Within SCAN+rVV10, neutral antisite Si on the Ge sublattice in Nb$_{2}$Ni$_{2}$GeSi (P4mm) (cell size N$_{atoms}$ = 24) is found to have a near-Fermi-level density of states (DOS, window half-width ≈ 0.4 eV) of 0.672 states/eV per atom.

RhCoCuAl$_{3}$ (C2) was studied in rMS-RPBEl, where its near-Fermi-level density of states (DOS, window half-width ≈ 0.4 eV) equals 0.444 states/eV per atom.

Within DFT (r2SCAN), the (010) surface of MgCdS2 (Pmmn) (7.9 Å film) is found to have a calculated lowest direct band-gap energy E$_{dir}$ of 1.685 eV.

The neutral In vacancy (site 2 of 2) in CsYIn$_{2}$Br$_{6}$ (R3) (cell size N$_{atoms}$ = 30) was studied in MGGAC, where its net spin magnetization integrated over the cell equals 1.007 μ_B and its largest on-site spin moment equals 0.558 μ_B.

CsLiHgSe$_{2}$ (I-4m2) was studied in DFT (PBEsol), where its K$_{0}$ equals 25 GPa.

A slab model of the (100) surface of BaCuGe$_{3}$ (≈9-Å-thick layer with the outermost Cu substituted by Ag, indices in the ordered crystal's lattice basis) was studied in DFT (r2SCAN), where its calculated band gap E$_{g}$ equals 0.00 eV.

Within DFT (r2SCAN), Mg$_{7}$CuSi$_{4}$ (Cm) (middle one of the dopant pairs) (remark: doubtful: the reference from which the result counts may be unsound) is found to have a defect–defect interaction energy (negative if attractive) of 0.567 eV.

LaHfRh$_{2}$(110) (P4/mmm) (film thickness 4.6 Å) was studied in TM (remark: doubtful: it includes the strain energy of another functional's geometry), where its surface energy equals 1.39 J m-2.

Within DFT (PBEsol), a Rb substitutional on K in Cs$_{2}$KRhF$_{6}$ (Fm-3m) (substitution level 1/4) is found to have a calculated largest energy gap near the Fermi level of 2.019 eV and a calculated E$_{gap}$ (HOMO-LUMO) of 2.019 eV.

Within PET-MAD-S 1.6 (machine-learned potential), Rh substituting for Pt in Pt (I4/mmm) (1 in 32) is found to have a ΔE$_{sub}$ of 0.03 eV.

A slab model of the (100) surface of Zn$_{2}$Ge$_{3}$O$_{8}$ (≈10-Å-thick layer, indices in the ordered crystal's lattice basis) was studied in DFT (PBEsol), where its E$_{vac}$ − E$_{CBM}$ equals 4.00 eV.

Within MACE-MPA-0 (machine-learned potential), Ti2TaNbC4 (P4mm) is found to have a mean atomic volume of 10.8 Å^3/atom.